Simulation summary

## monoclinic CuAl(11-2) contact on cubic RbI(100)
r²SCAN+rVV10 with HSE06 band edges results
remark: this method failed a lab check: a barrier's change between two metals on one substrate
Schottky barrier to the conduction band: 1.64 eV
Schottky barrier to the valence band: 2.96 eV

## Pnma PdGe(101) on Fm-3m PbS(111)
r²SCAN+rVV10 results
remark: this method failed a lab check: work of separation
work of interfacial separation: 0.621 J/m2

## I41/a NbO2(101) on P63mc CdS(11-20)
r²SCAN+rVV10 with HSE06 band edges results
valence band offset ΔEv (positive if lower in CdS): 1.44 eV
conduction band offset ΔEc (positive if lower in CdS): 0.761 eV

## Ni5SrP2 (space group Immm)
r2SCAN meta-GGA results
work of adhesion at the interface with Cu(111) calculated with the r2SCAN functional: 2.20 J/m2
γ_int with Cu(111) (r2SCAN): 0.68 J/m2
r2SCAN wetting ratio with Cu(111): 0.702

## Pm-3m LuPd(111) on C2/m BiSe2(100)
r²SCAN+rVV10 results
smallest cross-interface atomic separation: 2.64 angstrom
interfacial dipole energy: -2.31 eV

## interface between Cu(111) and B-type pentoxide-structured Ta2O5(111)
r²SCAN+rVV10 with HSE06 band edges results
Schottky barrier to the conduction band: 0.973 eV

## cubic SrS(100) covered by zircon-type HfSiO4(110)
r²SCAN+rVV10 results
work of interfacial separation: 0.533 J/m2
smallest cross-interface atomic separation: 2.40 angstrom
interfacial dipole energy: 1.28 eV

## cubic SrTiO3(100) covered by cubic Fe4N(100)
r²SCAN+rVV10 results
remark: this method failed a lab check: work of separation
work of interfacial separation: 3.23 J/m2

## tetragonal BaNb4O6(001) contact on cubic CdTe(100)
r²SCAN+rVV10 with HSE06 band edges results
remark: this method failed a lab check: a barrier's change between two metals on one substrate
Schottky barrier to the conduction band: -0.118 eV
Schottky barrier to the valence band: 1.41 eV

## 1L PtS2/Ga(010) interface
r²SCAN+rVV10 with HSE06 band edges results
remark: this method failed a lab check: a barrier's change between two contacts, against spectra
Schottky barrier to the conduction band: 0.974 eV
Schottky barrier to the valence band: 1.68 eV

## Ga4InAs4P (space group R3m)
r²SCAN+rVV10 results
shear modulus G: 44 GPa
Young's modulus (Y): 110 GPa

## tetragonal CdZnTe2(100) [zincblende (110)] covered by tetragonal TiGa3(001)
r²SCAN+rVV10 results
smallest cross-interface atomic separation: 2.73 angstrom
interfacial dipole energy: 0.0377 eV